First-principles data

low-cristobalite SiO2(101) with 4.9 single silanol groups per square nanometre, reaction O-H* + Si(OEt)4 → O-Si(OEt)3* + EtOH (first ligand exchange), A = 1.63 nm² per surface cell by rev-vdW-DF2//r²SCAN+rVV10 (remark: not checked against measurements) → adsorption energy before reaction, E(adsorbed) − E(separated) -1.20 eV, energy change on going from the separated reactants to the separated products -0.82 eV, reaction energy for the lowest-energy site found, between separated reactants and separated products -0.97 eV, reaction energy from separated reactants to adsorbed products, before desorption -1.30 eV, product desorption energy 0.49 eV
adsorbate-free Si0.5Ge0.5(001)-(2×1) with its in-plane lattice constrained to that of Si (−2.0%), reaction Si2H6(g) → Si2H5* + H* (dissociative adsorption) at the two atoms of one dimer (bare Ge and bare Ge), A = 2.36 nm² per surface cell by RPBE//r²SCAN+rVV10 (remark: not checked against measurements; one random arrangement of the alloy) → adsorption energy before reaction, E(adsorbed) − E(separated) 0.19 eV, reaction energy relative to the separated reactants -0.74 eV
Si(111) with H termination away from the reaction site, reaction SiH3CH3(g) → SiH2CH3* + H* (dissociative adsorption) at two neighbouring top atoms (bare Si and bare Si), A = 1.15 nm² per surface cell by RPBE//r²SCAN+rVV10 (remark: not checked against measurements) → adsorption energy before reaction, E(adsorbed) − E(separated) 0.06 eV, reaction energy relative to the separated reactants -1.97 eV
Ge(110) with H termination away from the reaction site, reaction SbH3(g) → SbH2* + H* (dissociative adsorption) at two bonded surface atoms (bare Ge and bare Ge), A = 1.36 nm² per surface cell by rev-vdW-DF2//r²SCAN+rVV10 (remark: not checked against measurements) → adsorption energy before reaction, E(adsorbed) − E(separated) -0.52 eV, reaction energy relative to the separated reactants -1.66 eV
β-Si3N4(0001) with 6.0 × 10¹⁴ OH/cm² and 6.0 × 10¹⁴ NH/cm², etch step (*N)2(*NH)SiF + H2O(g) → (*N)2SiF(OH)···*NH2 (H2O adding across the Si-N back bond (to *NH)), simulation cell of 1.50 nm² by HSE06-D3(BJ)//r²SCAN+rVV10 with a CCSD(T) cluster correction (remark: not checked against measurements; the surface is metastable, as it has a lower form) → E_ads = E(surface + reactant) − E(surface) − E(reactant) -0.53 eV, reaction energy from separated reactants to product 0.70 eV
bare wurtzite ZnO(10-10), etch step CH3F(g) → CH3 (on 1 O) + F (on 2 Zn) (CH3F breaking its C-F bond), 1.34 nm² cell by rev-vdW-DF2//r²SCAN+rVV10 (remark: not checked against measurements) → E_ads = E(surface + reactant) − E(surface) − E(reactant) -0.47 eV, reaction energy from separated reactants to product -1.37 eV